Computed values

According to HSE06 on r²SCAN geometries, an O atom (bonded to 3 In and 1 Zn; 3.48 Å from the defect) at interstitial H (charge -1; as a hydroxyl; nearest metals Zn at 2.4 Å, Zn at 2.6 Å, In at 2.7 Å, In at 2.8 Å and In at 2.8 Å) in In-Zn-O in the amorphous phase (In:Zn at. ratio 2:1) (remark: such values missed their lab check; a learned potential made the glass; it may ionize in a larger cell; metals trap two of the electrons, and in HSE06 such forms are almost never as stable as charge +1) has a ¹⁷O quadrupole coupling constant (C_Q) of -1.51 MHz. At the RPBE//r²SCAN+rVV10 level, the etch step *RhBr2 + *Br → RhBr3(g) (the Rh is an adatom, and takes Br from the terrace) on Rh(111) with 4.0 Br/nm² on the terrace (surface area of 0.99 nm² per cell) (remark: not checked against measurements; a higher saddle may lie on the way; its electronic state is in doubt; r2SCAN+rVV10's magnetism here may be an artefact; the open-shell product is less sure; the saddle may be that of another motion) shows an effective activation energy E_a,eff (largest uphill climb from any state to a later one, desorption included) of 2.73 eV.